Computed values

Task: estimate the r2SCAN+rVV10 result for KLiCuBr3 (C2/m).
Answer: average volume per atom 28.5 A^3/atom

Q: What does r2SCAN+U give for BiMgCoO5 (P21/c)?
A: The magnitude of the Co spin magnetic moment with spin-orbit coupling is 2.88 μ_B.

Task: estimate the r2SCAN+rVV10 result for C12H14Cl2 (P21/c).
Answer: linear pressure coefficient of E_g -111 meV/GPa, calculated band gap volume deformation potential 1.37 eV, calculated logarithmic volume derivative of the minimum direct bandgap 1.10 eV and hydrostatic bulk modulus 12.3 GPa

Task: estimate the r²SCAN result for Nb₂Ga₃ intermetallic (P4/m).
Answer: average partial charge on niobium by Bader partitioning 0.69 e and average partial charge on gallium by Bader partitioning -0.46 e

Task: estimate the r²SCAN result for La3Ni (Pnma).
Answer: imaginary dielectric function ε_2 (interband only) at 3 eV 11 and imaginary dielectric function ε_2 (interband only) at 5 eV 4.5

Task: estimate the r²SCAN result for FeCo₂Ni intermetallic (I4̄m2).
Answer: average volume per atom 10.9 A^3/atom

Q: What does r²SCAN give for MnFe₂SnC (manganese iron tin carbide) (C2/m)?
A: The elastic stiffness C44 is 62.6 GPa, the elastic stiffness C55 is 69.6 GPa, the elastic stiffness C66 is 88.6 GPa, the elastic stiffness C15 is 8.6 GPa, the elastic stiffness C25 is 7.1 GPa and the elastic stiffness C35 is 5.4 GPa.

Q: What does r2SCAN shifted to the HSE06 gap give for CuMgF₅ (copper magnesium fluoride) (P2₁/c)?
A: The direct-transition absorption onset at α = 1 × 10⁴ cm⁻¹ is 3.72 eV, the calculated onset energy in excess of the band gap E_g is 0.00 eV, the direct-transition absorption onset at α = 10 × 10⁴ cm⁻¹ is 3.99 eV, the optical absorption coefficient for vertical transitions at a wavelength of 589 nm is 0.00 per μm and the η_max of an ideal 0.5 μm thick solar cell (direct transitions only) is 0.5 %.

Task: estimate the r2SCAN+U+rVV10 result for LiTlMn2Cl6 (C2/c).
Answer: EFG tensor eigenvalue V_zz for Li -0.05 ×10²¹ V/m², EFG asymmetry (Li) 0.60, magnitude of e²qQ/h at the Li site 0.049 MHz, frequency of the uppermost Li NQR line 0.026 MHz, EFG tensor eigenvalue V_zz for Tl -8.34 ×10²¹ V/m² and EFG asymmetry (Tl) 0.72

Q: What does r²SCAN give for BaCaPdAu intermetallic (R3m)?
A: The reflectivity at 450 nm is 49 %, the reflectivity at 550 nm is 49 %, the reflectivity at 633 nm is 56 % and the reflectivity at 650 nm is 56 %.

Task: estimate the r²SCAN result for Nb₅SnB₂ (niobium tin boride) (I4/mcm).
Answer: real part of the relative permittivity at 633 nm 2.8 and imaginary part of the dielectric function at 633 nm 23

Q: What does r²SCAN give for MgPdCu₄ intermetallic (F4̄3m)?
A: The bare conduction-electron plasma energy E_p is 6.16 eV, the Q_LSP (−ε′/ε″) at 633 nm is 0.49, the opaque-surface solar absorptance α_sol is 29 %, the VLT (10 nm film) is 24 % and the interband ε_2 averaged over 800–2500 nm is 43.

Task: estimate the r2SCAN+rVV10 result for Sr2BiSe4 (Pbam).
Answer: reflectivity at 450 nm 29 %, reflectivity at 550 nm 20 %, reflectivity at 633 nm 18 % and reflectivity at 650 nm 17 %

Task: estimate the HSE result for CuInSe2 (P3m1).
Answer: calculated VBM–CBM gap 0.00 eV
Experiment gives CuInSe2 (chalcopyrite, I-42d) a band gap of 1.02 eV (approximate).

Q: What does r²SCAN give for Bi₃AuO₆ (bismuth gold oxide) (Cmc2₁)?
A: The calculated smallest same-k valence-to-conduction gap with SOC is 1.92 eV.

Q: What does r²SCAN give for Ba4AgAuO (Cmcm)?
A: The free-carrier plasma frequency is 2.21 eV, the √⟨v_F²⟩ is 3.20 ×10⁵ m/s, the ρλ is 35.4 ×10⁻¹⁶ Ω m², the minimum plasma energy ħω_p is 1.54 eV, the ħω_p (max) is 2.49 eV and the resistivity–mean free path product along the best axis is 28.7 ×10⁻¹⁶ Ω m².

Q: What does r2SCAN+U give for Na₂MgMoO₄ (sodium magnesium molybdenum oxide) (P2/m)?
A: The hole effective mass along the b axis is 2.1 m₀, the hole band mass in a direction inclined at 7° to [100] is 2.3 m₀ and the hole effective mass at 7° from the normal to the ab plane is 8.6 m₀.

Task: estimate the r²SCAN result for ordered Zr₀.₅Ti₀.₅Ga (P4/mmm).
Answer: free-carrier plasma frequency 4.10 eV, √⟨v_F²⟩ 4.73 ×10⁵ m/s, ρλ 15.4 ×10⁻¹⁶ Ω m², minimum plasma energy ħω_p 3.90 eV, ħω_p (max) 4.19 eV and resistivity–mean free path product along the best axis 14.8 ×10⁻¹⁶ Ω m²

Q: What does r²SCAN give for Rh₂Al₈Si (rhodium aluminum silicide) (C2/m)?
A: The bulk modulus is 126 GPa.

Q: What does r2SCAN+rVV10 give for CeAg₃Cl₈ (cerium silver chloride) (R3̄m)?
A: The average volume per atom is 25.2 A^3/atom.

Task: estimate the r²SCAN result for YNiSn₃ intermetallic (I4mm).
Answer: product of resistivity and electron mean free path along the least favourable axis 44.1 ×10⁻¹⁶ Ω m²

Q: What does r2SCAN+rVV10 give for La₂AuAs (lanthanum gold arsenide) (Cmcm)?
A: The EFG tensor eigenvalue V_zz for As is -0.59 ×10²¹ V/m², the EFG asymmetry (As) is 0.85, the magnitude of e²qQ/h at the As site is 4.44 MHz and the frequency of the uppermost As NQR line is 2.47 MHz.

Q: What does r²SCAN give for Pd₃PtAu₂ intermetallic (Cmmm)?
A: The average volume per atom is 15.8 A^3/atom.

Q: What does r²SCAN give for Sc₂HfSi₂ (scandium hafnium silicide) (P4/mbm)?
A: The site-resolved magnetic moment (Sc) is 0.05 μ_B and the site-resolved magnetic moment (Hf) is 0.12 μ_B.